Crystal  Space group  Case  Functional  Remark  Result
rhombohedral Hf$_3$Si$_4$C$_2$Ge$_5$  R3m, rhombohedral  -  rSCAN  -  electronic DOS in a window of about ±0.4 eV centered on the Fermi energy 0.419 states/eV per atom
orthorhombic Mn$_2$IrCo$_2$PdGa$_2$  Pmmm, orthorhombic  -  r²SCAN  -  electronic DOS in a window of about ±0.4 eV centered on the Fermi energy 0.524 states/eV per atom; spin polarization ratio near the Fermi energy -1.11 %; highest spin moment of any atom 3.611 μ_B; configurational energy (P-4m2 ordering taken as zero) 53.08 meV per atom
SrAuIn  Pnma  -  GGA-PBEsol  -  electronic DOS in a window of about ±0.4 eV centered on the Fermi energy 0.498 states/eV per atom
trigonal Ga$_6$N$_3$PAs$_2$  P3m1, trigonal  -  DFT-LDA  -  electronic DOS in a window of about ±0.4 eV centered on the Fermi energy 0.089 states/eV per atom
monoclinic RuBC  P2$_1$/m, monoclinic  -  r²SCAN  -  electronic DOS in a window of about ±0.4 eV centered on the Fermi energy 0.398 states/eV per atom
monoclinic ordered Al$_3$Te$_{3.5}$Se$_{0.5}$  Pm, monoclinic  -  MS2  doubtful: the average over energy may be far from the value at the Fermi level itself, and can even change the other way  electronic DOS in a window of about ±0.4 eV centered on the Fermi energy 0.184 states/eV per atom
hexagonal AlWMo$_2$Co$_{12}$  P-6m2, hexagonal  -  GGA-PBEsol  -  electronic DOS in a window of about ±0.4 eV centered on the Fermi energy 1.122 states/eV per atom
trigonal NiTi  P31m, trigonal  pressure: 4 GPa  GGA-PBEsol  -  electronic DOS in a window of about ±0.4 eV centered on the Fermi energy 1.147 states/eV per atom; highest spin moment of any atom 0.002 μ_B
monoclinic Pd$_5$Cu$_3$  C2/m, monoclinic  -  HSE  -  electronic DOS in a window of about ±0.4 eV centered on the Fermi energy 0.494 states/eV per atom; energy relative to the P4/mmm phase 71.58 meV per atom
monoclinic La$_8$Pt$_2$Se$_2$TeS$_3$  C2/m, monoclinic  -  GGA-PBEsol  -  electronic DOS in a window of about ±0.4 eV centered on the Fermi energy 0.657 states/eV per atom
tetragonal LaGa$_3$  I4/mmm, tetragonal  -  GGA-PBEsol  -  electronic DOS in a window of about ±0.4 eV centered on the Fermi energy 0.570 states/eV per atom
orthorhombic Sr$_4$Ni$_5$Pd$_3$Sn$_2$Ge$_6$  Fmm2, orthorhombic  -  GGA-PBEsol  -  electronic DOS in a window of about ±0.4 eV centered on the Fermi energy 0.590 states/eV per atom
tetragonal Au$_3$Ni$_5$  I-4m2, tetragonal  FM spin arrangement  BLYP  -  electronic DOS in a window of about ±0.4 eV centered on the Fermi energy 1.459 states/eV per atom; spin polarization ratio near the Fermi energy -48.07 %; highest spin moment of any atom 0.495 μ_B
hexagonal Hf$_2$RuAl$_3$  P6$_3$/mmc, hexagonal  +2.4% axial strain in the [11-20] direction  rMS-RPBEl  -  electronic DOS in a window of about ±0.4 eV centered on the Fermi energy 0.742 states/eV per atom
rhombohedral Al$_3$B$_4$N$_6$As  R3m, rhombohedral  -  OFR2  -  electronic DOS in a window of about ±0.4 eV centered on the Fermi energy 0.055 states/eV per atom
tetragonal Fe$_3$B (triiron boride)  I-42m, tetragonal  -  OFR2  -  electronic DOS in a window of about ±0.4 eV centered on the Fermi energy 0.744 states/eV per atom; spin polarization ratio near the Fermi energy -5.74 %; highest spin moment of any atom 2.032 μ_B
orthorhombic Ti$_3$MoCo$_2$Si$_2$Ge  Imm2, orthorhombic  -  r²SCAN  -  electronic DOS in a window of about ±0.4 eV centered on the Fermi energy 0.538 states/eV per atom; configurational energy (Pm ordering taken as zero) 2.031 meV per atom
trigonal PdAg$_6$Au$_2$In$_3$  P3m1, trigonal  -  TASK  -  electronic DOS in a window of about ±0.4 eV centered on the Fermi energy 0.266 states/eV per atom
VZnHgGa  I4/mmm  -  GGA-PBEsol  -  electronic DOS in a window of about ±0.4 eV centered on the Fermi energy 0.600 states/eV per atom; polycrystalline shear modulus in the Voigt-Reuss-Hill approximation 56.30 GPa; Young's modulus (Voigt–Reuss–Hill average) 147.2 GPa; largest normal-mode wavenumber at the simulation cell's Brillouin-zone center 237.2 cm⁻¹; configurational energy (Pmmm ordering taken as zero) 3.932 meV per atom; polycrystalline Poisson's ratio ν (Hill average) 0.307
triclinic ReWCr$_{10}$  P-1, triclinic  +3% biaxial strain parallel to (001), zero out-of-plane strain  HSE  -  electronic DOS in a window of about ±0.4 eV centered on the Fermi energy 0.505 states/eV per atom; energy relative to the unstrained structure 44.24 meV per atom; mean in-plane stress (negative in compression) 18.57 GPa
Cu2STe  R3m  -  GGA-PBEsol  -  electronic DOS in a window of about ±0.4 eV centered on the Fermi energy 0.693 states/eV per atom
monoclinic TiNbSe$_2$Te$_2$  C2/m, monoclinic  -  rev-vdW-DF2  -  electronic DOS in a window of about ±0.4 eV centered on the Fermi energy 0.743 states/eV per atom
monoclinic HfTiNb$_2$Si$_8$  P2, monoclinic  -  DFT-LDA  -  electronic DOS in a window of about ±0.4 eV centered on the Fermi energy 0.282 states/eV per atom
MoGa12  Im-3  -  DFT-LDA  -  electronic DOS in a window of about ±0.4 eV centered on the Fermi energy 0.326 states/eV per atom